Calculated properties

We ran r2SCAN's bands and phonons, by Fröhlich's formula on SbO5P (C2/c, #15) and found that its Fröhlich polaron coupling constant for the carrier type with stronger coupling, using phonons from r2SCAN is 5.0.